DFT results

When MoPd6Ag [P4/mmm, no. 123] is calculated with r2SCAN, the Mo 4d partial density of states at the Fermi level per eV per Mo atom is 1.33, the Pd 4d partial density of states at the Fermi level per eV per Pd atom is 0.41 and the Ag 4d partial density of states at the Fermi level per eV per Ag atom is 0.14.